{"compound": "2H-aluminum nitride", "system": "Ni incorporated on the Al sublattice, charge state -1, 2 unpaired electrons, free-carrier scattering neglected, defect concentration 1 × 10²⁰ cm⁻³", "method": "r²SCAN + T-matrix and Boltzmann transport", "remark": "this method missed its lab check on dopants that give free carriers; the defect's scattering is probably a little low; leaves out scattering by the defect's spin or reorientation", "lattice thermal conductivity perpendicular to the c axis at 300 K [W/(m·K)]": 131, "κph(300 K) along c [W/(m·K)]": 137}
{"compound": "bare (110) face of GaAs", "system": "N atom (in C2H6N; bonded to 2 C, and to Ga of the surface) of the adsorbed product of the step Ti(NMe2)4 → Ti(NMe2)3* + NMe2*, adsorption density 0.74 nm⁻²", "method": "HSE06 ΔSCF on r²SCAN+rVV10 geometries", "remark": "not checked against measurements; the product may have lower forms", "N 1s core-level shift (CLS) referenced to N bonded to 2 C and Ti in a free Ti(NMe2)4 molecule [eV]": -0.68}
{"compound": "hydroxylated (001) face of anatase-phase TiO2 bearing 4.7 terminal OH groups per square nanometer", "system": "surface O atom (bonded to Ti, and to Ti of the adsorbate; accepting an H bond from O; 0.1 Å below the adsorbate-free surface's top heavy atom; one of 2 alike) beside the adsorbed product of the step O-H* + O-Ti(NEtMe)3* → (O)2Ti(NEtMe)2* + HNEtMe (earlier: Ti(NEtMe)4 binds at O-H and loses NEtMe as HNEtMe), adsorption density 0.78 nm⁻²", "method": "r²SCAN+rVV10", "remark": "the real surface's full reconstruction is left out; the product may have lower forms", "O-Ti bond distance [angstrom]": 1.81, "r(O_surf–Ti_ads) [angstrom]": 1.91, "acceptor···H separation in the H bond accepted from O–H [angstrom]": 1.62}
{"compound": "O vacancy with 2 neighboring O replaced by 2 N, near the a-Al2O3/a-InGa3Zn2O8 interface", "system": "0.3 Å into the a-InGa3Zn2O8 from interface 1", "method": "HISS", "remark": "one site in one model; a metastable level in HSE06; involves a charge at which two N have bonded as N2 or its anion; the defect moves or rebonds away from this site; includes a wider rearrangement of the stack; an unsure charge correction; the same calculation in HSE06 missed its lab check", "+6/+5 trap level above the valence band edge of amorphous InGa3Zn2O8 [eV]": 2.36}
{"compound": "the reaction WH2Cp2(g) + 10 H2O(g) → W(s) + 10 CO(g) + 16 H2(g)", "method": "rev-vdW-DF2", "remark": "this method missed its lab check, putting depositions too far uphill", "electronic contribution to the reaction energy [eV]": 15.34, "ΔrG at 200 °C, pi = 1 bar for every gas [eV]": 2.59, "ΔrG at 300 °C, pi = 1 bar for every gas [eV]": 0.61, "ΔrG at 400 °C, pi = 1 bar for every gas [eV]": -1.41}
{"compound": "surface step Ir(hfac)* + O* → Ir* + CF3C(O)2CHC(CF3)O* on Ir(100)", "system": "hfac: hexafluoroacetylacetonate", "method": "harmonic transition-state theory on RPBE//rev-vdW-DF2", "remark": "only an estimate, as no saddle converged", "common logarithm of the rate constant of the forward reaction in s⁻¹ per site, at 200 °C and unit coverages": 1.4, "common logarithm of the rate constant of the forward reaction in s⁻¹ per site, at 300 °C and unit coverages": 3.5, "common logarithm of the rate constant of the forward reaction in s⁻¹ per site, at 400 °C and unit coverages": 5.0, "base-10 logarithm of the per-site reverse rate constant in s⁻¹ at 300 °C and unit coverages": 7.6}
{"compound": "amorphous Ga-Zn oxide (Ga:Zn = 2:1)", "system": "O atom (neighbours Ga at 1.83 Å (which has 4 O), Ga at 1.85 Å (4 O), Zn at 1.96 Å (4 O)), defect-free, quenched sample 8, 1 eV broadening, energy scale calibrated to ZnO's measured peak", "method": "r²SCAN with half a core hole", "remark": "not checked against measurements; a learned potential made the glass", "O K-edge absorption cross section at the 1st of 2 peaks [Mb]": 1.06, "O K-edge XANES peak height (absolute cross section, 2nd of 2 peaks) [Mb]": 1.02}
{"compound": "clean Cu(100)", "system": "O atom (bonded to H and C, and to Cu of the surface; donating an H bond to O) of intact adsorbed hexafluoroacetylacetone (enol), adsorption density 0.99 nm⁻²", "method": "r²SCAN on r²SCAN+rVV10 geometries", "ground-state QTAIM charge of O [e]": -1.17, "net Bader charge of the core-ionized oxygen atom, core-hole charge included [e]": -0.79, "core-hole-induced increase in the adsorbate's Bader electron count (overestimates CT)": 0.60}
{"compound": "NbCl5 on clean CoSi2(111) with a Si-Co-Si trilayer termination", "system": "molecular adsorption, coverage 0.91 nm⁻²", "method": "r²SCAN+rVV10", "remark": "partly dissociated, with a bond stretched by over 18%; at best metastable, as a reacted form is lower in r2SCAN+rVV10", "shortest Nb(adsorbate)-Co(surface) bond length [angstrom]": 2.74, "shortest Nb(adsorbate)-Si(surface) bond length [angstrom]": 2.75, "shortest Cl(adsorbate)-Co(surface) bond length [angstrom]": 2.32, "shortest Cl(adsorbate)-Si(surface) bond length [angstrom]": 2.20, "largest Nb-Cl bond length change upon adsorption [angstrom]": 0.592}
{"compound": "wurtzite ZnO with Li on 4.17% of the cation sites and Al on 4.17% of the cation sites", "system": "stress-free, one quasi-random Zn44Li2Al2O48 cell, uniform polarization reversal through the layered hexagonal structure", "method": "HSE06 on r²SCAN+rVV10 geometries", "computed VBM–CBM gap (at the transition state) [eV]": 2.71}
{"compound": "an N vacancy with added 2 H near the interface of Al2O3 on GaN(0001)", "system": "1.5 Å into the GaN from interface 1, the Ga face, (0001), of GaN against Al2O3", "method": "HISS", "remark": "one site in one model; the passivant doesn't stay bonded at the defect; the defect moves or rebonds away from this site; includes a wider rearrangement of the stack; its depth differs with its charge; the same calculation in HSE06 missed its lab check", "Et − Ev (+5/+3), GaN [eV]": 1.90, "Et − Ev (+3/+1), GaN [eV]": 2.31}
{"compound": "monoclinic hafnium oxide", "system": "Sr–Li complex (Sr_Hf–Li_i), charge 0, spin 1/2, about C1 symmetry, nucleus: Sr with 7 O at 2.27 to 2.52 Å, part of the defect, 4.43 Å from the atom with the most spin", "method": "HSE06 hybrid DFT", "remark": "this charge is never the stable one; the isotropic part lacks core polarization", "strontium-87 hyperfine tensor eigenvalue closest to zero [MHz]": -6.18, "strontium-87 hyperfine tensor eigenvalue with the middle absolute value [MHz]": -6.19, "⁸⁷Sr hyperfine principal component Azz (largest in magnitude) [MHz]": -14.8}
{"compound": "cubic magnesium oxide (MgO)", "space_group": "No. 225", "system": "N–N complex (N_O–N_O), charge +2, spin 1, about D2h symmetry, nucleus: O with 6 Mg at 1.91 to 2.17 Å, 3.17 Å from the atom with the most spin, mean of 4 alike", "method": "HSE06 hybrid DFT", "¹⁷O HFC principal value Aii (lowest in magnitude) [MHz]": -0.38, "¹⁷O HFC principal value Aii (second largest in magnitude) [MHz]": -0.46, "principal component of A(¹⁷O) with the largest absolute value [MHz]": -2.83, "A_iso^core(¹⁷O) [MHz]": 0.51}
{"compound": "gas-phase silylation WH2Cp2 + Si2Cl6 → WH(SiCl3)Cp2 + SiHCl3", "method": "ωB97X-D3(BJ)", "activation entropy at 298 K and 1 bar relative to the separated reactants on the singlet surface [J/(mol K)]": -197.1, "zero-point energy correction to the activation enthalpy from separated reactants (singlet pathway) [kJ/mol]": 4.1}
{"compound": "monoclinic zirconia", "system": "Hf–Ti complex (Hf_Zr–Ti_Zr), charge -2, spin 1, about C1 symmetry, nucleus: O with 2 Zr at 1.98 to 2.08 Å and 1 Ti at 2.15 Å, 2.15 Å from the atom with the most spin", "method": "r²SCAN on HSE06 geometries", "remark": "in a test radical the isotropic part was over 25% off the all-electron value", "¹⁷O isotropic hyperfine coupling constant [MHz]": 0.55, "anisotropic part b of the ¹⁷O hyperfine interaction (A∥ = a_iso + 2b) [MHz]": 0.43}
{"compound": "clean Mo(110)", "system": "band of the antisymmetric deformation of CH3 bonded to three Mo (mixed with the umbrella of CH3 bonded to three Mo; the lower in wavenumber of 2 such; one mode per cell) at the reacting site before the step Me* → CH2* + H* (earlier: Me is adsorbed alone), cell area 1.1 nm²", "method": "r²SCAN+rVV10", "weight of the assigned motion in the band [%]": 75}
{"compound": "van der Waals heterostructure of monolayer HfSe2 on polar monolayer In2Te3 (α-In2Se3 structure)", "system": "(2×2)/(√3×√3)R30° supercell, polar layer strained to match, polarization pointing away from HfSe2 on its octahedral side", "method": "HSE06 on r²SCAN+rVV10 geometries", "remark": "not checked against measurements", "valence band maximum relative to the vacuum above (at 0.43 of the way from Γ to K in the supercell's folded zone) [eV]": -6.017, "contribution of layer 1 from the bottom to the valence band maximum [%]": 100, "contribution of layer 2 from the bottom to the valence band maximum [%]": 0.00, "CBM at Γ of the folded supercell Brillouin zone, referenced to the top vacuum level [eV]": -4.834, "wavefunction weight on layer 1 from the bottom at the conduction band edge Ec [%]": 1, "wavefunction weight on layer 2 from the bottom at the conduction band edge Ec [%]": 99}
{"compound": "Si-O bond breaking in the organosilicate low-k cluster Si(CH3)2(OH)-OSi(OH)3 by HO2⁻ in aqueous solution, the O-O bond of HO2⁻ staying intact", "system": "explicit solvation by 3 further H2O, 1 mol dm⁻³ etchant, by an associative mechanism", "method": "ωB97M-V/SMD//B3LYP-D4", "remark": "this method missed its lab check", "Gibbs free energy of activation ΔG‡ at 25 °C for the greatest climb from the reactants or any previously reached minimum [kJ/mol]": 61.9, "log10(k_Eyring/s⁻¹) per bond at 25 °C with 1 mol/L etchant": 1.9, "decimal logarithm of the second-order Eyring rate coefficient per bond in dm³ mol⁻¹ s⁻¹ at 25 °C and infinite dilution": 5.3}
{"compound": "tetragonal TaTiN2", "space_group": "No. 141", "system": "Re incorporated on the Ti sublattice, alloy with an ordered atomic arrangement", "method": "RPBE on r²SCAN geometries", "remark": "not checked against measurements", "solution energy of Re relative to bulk Re and bulk Ti [eV]": 4.81}
{"compound": "RP-phase Sr5Ti4O13 co-doped with 1 La at the Sr site and 1 Al at the Ti site per 2 f.u.", "system": "lowest-energy configuration located, stress-free cell, space-group symmetry C2, ideal RP axes chosen with a ≤ b", "method": "PBEsol on r²SCAN+rVV10 geometries", "remark": "not checked against measurements", "mean Sr Born charge Z* parallel to a [e]": 2.47, "mean Born charge of strontium in the b direction [e]": 2.49, "Born effective charge along c averaged over all Sr ions [e]": 2.70, "mean La Born charge Z* parallel to a [e]": 4.38, "mean Born charge of lanthanum in the b direction [e]": 4.12, "Born effective charge along c averaged over all La ions [e]": 4.03}
{"compound": "InSb (space group F-43m) doped with 4.5×10²⁰ cm⁻³ Ca occupying 3.12% of the In sublattice", "system": "non-SOC calculation, ordered array of charge-neutral dopants, undoped r2SCAN+rVV10 cell parameters", "method": "HSE06 on r²SCAN geometries", "remark": "not checked against measurements", "depth of the Fermi level below the VBM (pristine host, same hole density, compensating jellium) [eV]": 0.205}
{"compound": "CHCCHO* dissociation to CHCCH* + O* at the (100) surface of rhodium", "method": "RPBE//rev-vdW-DF2", "barrier height from the adsorbed reactant to the transition state [eV]": 1.15, "transition-state energy relative to the gas-phase reactant [eV]": -1.54}
{"compound": "α-cristobalite SiO2(101) surface with 4.9 single silanol groups per nm²", "system": "band of the Si-O stretch of OH bonded to Si (mixed with the bend of OH bonded to Si; motion of the slab's own bonds; the lower in wavenumber of 2 such; one mode per cell) at the reacting site after the step O-SiMe3* + AlMe3 → O-AlMe2* + SiMe4 (earlier: SiMe3(NMe2) binds at O-H and loses NMe2 as HNMe2), cell area 1.6 nm²", "method": "rev-vdW-DF2", "remark": "not checked against measurements; the product may have lower forms", "integrated IR absorption intensity per cell, polarised along the surface normal [km/mol]": 0.8}
{"compound": "(CH3)3CNH2* → CH3C(CH2)(CH3)NH2* + H* on Ru(0001) already carrying 2.0 × 10¹⁴ CH2CHCHCH2/cm²", "system": "surface cell area 1.02 nm²", "method": "harmonic transition-state theory on r²SCAN+rVV10//rev-vdW-DF2", "remark": "the same calculation in rev-vdW-DF2 missed its lab check on clean surfaces' barriers; any barrier to entering the layer is left out; may be too fast, as any rise to the separated fragments isn't counted", "log10 of the reactive sticking coefficient at 300 °C, neglecting site blocking by the layer": -0.2}
{"compound": "amorphous mixed oxide of indium, gallium and zinc in the atomic proportions 1:3:2", "system": "O atom (neighbours Ga at 1.84 Å (which has 4 O), Ga at 1.86 Å (5 O), In at 2.22 Å (6 O)), pristine, quenched model 8, 1 eV broadening, energies calibrated against the measured ZnO peak", "method": "r²SCAN with half a core hole", "remark": "such values missed their lab check; a learned potential made the glass", "O K-edge onset energy (σ = 0.25 Mb) [eV]": 532.52, "O K-edge XAS intensity-weighted average energy (IWAE, 528–548 eV) [eV]": 539.22, "X-ray absorption peak energy Ep (O K edge, 1st of 4 peaks) [eV]": 534.5, "hν at the 2nd of 4 O K-edge absorption maxima [eV]": 536.5, "O K-edge XAS peak energy E_peak (3rd of 4) [eV]": 539.4, "O K-edge NEXAFS peak position (4th of 4) [eV]": 543.8}
{"compound": "CdSe", "space_group": "P63mc", "system": "cleavage on the (10-10) plane, wurtzite structure, cut between atomic planes 2.50 Å apart, with Cd and Se outermost on both sides", "method": "r2SCAN meta-GGA", "unrelaxed E_sep (opening δ = 0.15 Å) [J/m2]": 0.041, "unrelaxed E_sep (opening δ = 0.3 Å) [J/m2]": 0.135, "unrelaxed E_sep (opening δ = 0.45 Å) [J/m2]": 0.253, "unrelaxed E_sep (opening δ = 0.51 Å) [J/m2]": 0.302, "unrelaxed E_sep (opening δ = 0.6 Å) [J/m2]": 0.376, "unrelaxed E_sep (opening δ = 0.8 Å) [J/m2]": 0.532}
{"compound": "single Mo adatom on one-layer WS2", "system": "unreacted with the surface", "method": "rev-vdW-DF2", "remark": "the same calculation in r2SCAN+rVV10 missed its lab check", "Eb = E_slab + E_atom − E_slab+atom [eV]": 1.22}
{"compound": "cubic cobalt (Co)", "space_group": "No. 225", "system": "close-packed A-step edge (square microfacet) on the (111) face, no reconstruction, monolayer-high, from the (223) vicinal surface with 9.9 Å wide terraces", "method": "RPBE on rescaled PBEsol geometries", "remark": "the same calculation in r2SCAN+rVV10 missed its lab check", "step energy per repeat unit along the edge [meV]": 420, "E_step per unit length [meV/Å]": 167.3}
{"compound": "(2×1) Si(100) with one chlorine atom chemisorbed on each atom of the surface dimers", "system": "etch step (*Si)2(*SiCl)SiCl + CF3(g) → (*Si)(*SiCl)SiCl(CF3) + *Si• (CF3• breaking the Si-Si back bond), 1.18 nm² surface cell", "method": "r²SCAN+rVV10", "interatomic distance between the newly bonded Si and C atoms in the product [angstrom]": 1.97}
{"compound": "amorphous indium gallium magnesium oxide (In:Ga:Mg = 1:1:1 in atomic ratio) with interstitial hydrogen", "system": "averaged across sites", "method": "HSE06 hybrid DFT", "remark": "a learned potential made the glass; not checked against measurements; in r2SCAN it would probably ionise first at some sites", "easiest single-hop barrier for hydrogen migration among the metal cations, charge state -1 [eV]": 0.87}
{"compound": "amorphous Al2O3 with no surface termination", "system": "one impact of a neutral 25 eV Ar atom, normal impact, 0.1 Å off the highest Al site, straight-line path 0.10 Å from an Al 0.5 Å beneath the top and 1.69 Å from an O at the top, slab temperature 0 K", "method": "r²SCAN molecular dynamics", "remark": "not checked against measurements; one trajectory, not a mean; a learned potential made the glass", "number of unrestored bonds in the slab between the remaining atoms, after relaxing": 1, "newly formed bond count in the slab among the atoms that remain, after relaxation": 3}
{"compound": "wurtzite ZnO(10-10) bearing 11.9 F per nm² after fluorination", "system": "surface O atom (bonded to 2 Zn, and to Hf of the adsorbate; 1.7 Å below the adsorbate-free surface's top heavy atom) beside intact adsorbed HfCl4, adsorption density 0.75 nm⁻²", "method": "r²SCAN ΔSCF on r²SCAN+rVV10 geometries", "remark": "its lab check passed, but had no case like this; the surface is metastable, as it has a lower form; at best metastable, as a reacted form is lower; a bond of the surface opens", "O 1s BE (vs. E_vac of the adsorbate-free surface, one-point calibration to experiment) [eV]": 537.43, "O 1s binding energy shift relative to the substrate peak [eV]": 0.26, "initial-state component of the O 1s binding energy shift with respect to the substrate line [eV]": 0.08, "final-state term of ΔEB(O 1s) relative to the substrate peak [eV]": 0.18}